First-principles data

r2SCAN+rVV10 shifted to the HSE06 gap predicts that C7H11NO5 in P-1 has a refractive index at 589 nm (at 7° from a) of 1.55, a refractive index at 589 nm (at 37° from c) of 1.79 and a refractive index at 589 nm (at 51° from b) of 1.87.
r2SCAN+rVV10 shifted to the HSE06 gap predicts that Tl2CaGeBr6 in R3 has a refractive index at 589 nm (across c) of 2.21 and a refractive index at 589 nm (along c) of 2.16.
r2SCAN+rVV10 shifted to the HSE06 gap gives Sr6As2PCl3 in C2/m a refractive index at 589 nm (perpendicular to the ab plane) of 2.55, a refractive index at 589 nm (along b) of 2.76 and a refractive index at 589 nm (along a) of 2.76.
r2SCAN shifted to the HSE06 gap gives Li7AuN2 in Cmmm a refractive index at 589 nm (along a) of 4.63, a refractive index at 589 nm (along b) of 4.80 and a refractive index at 589 nm (along c) of 3.25.
r2SCAN+rVV10 shifted to the HSE06 gap gives BeGeCl4 in Cmcm a refractive index at 589 nm (along a) of 2.06, a refractive index at 589 nm (along b) of 1.94 and a refractive index at 589 nm (along c) of 1.91.
r2SCAN+rVV10 shifted to the HSE06 gap gives Cs2Ag2ZrSe2S2 in C2 a refractive index at 589 nm (along b) of 2.33, a refractive index at 589 nm (nearly perpendicular to the ab plane) of 2.40 and a refractive index at 589 nm (at 4° from a) of 2.41.
r2SCAN+rVV10 shifted to the HSE06 gap predicts that UP2O6F2 in P-3m1 has a refractive index at 589 nm (across c) of 1.67 and a refractive index at 589 nm (along c) of 1.59.
r2SCAN shifted to the HSE06 gap gives CsLi2(OH)3 in P21/m a refractive index at 589 nm (along b) of 1.59, a refractive index at 589 nm (perpendicular to the ab plane) of 1.60 and a refractive index at 589 nm (along a) of 1.61.
r2SCAN+U shifted to the HSE06 gap gives NaPbVF6 in P-31c a refractive index at 589 nm (across c) of 1.58 and a refractive index at 589 nm (along c) of 1.57.
r2SCAN shifted to the HSE06 gap predicts that ScGe2TaO8 in I-4m2 has a refractive index at 589 nm (across c) of 1.99 and a refractive index at 589 nm (along c) of 2.09.
r2SCAN shifted to the HSE06 gap gives SrTaSbO6 in P-31c a refractive index at 589 nm (across c) of 1.94 and a refractive index at 589 nm (along c) of 1.83.
r2SCAN shifted to the HSE06 gap gives La2ScTiS6 in P21/c a refractive index at 589 nm (at 38° from a) of 2.73, a refractive index at 589 nm (at 45° from b) of 2.93 and a refractive index at 589 nm (at 41° from c) of 2.85.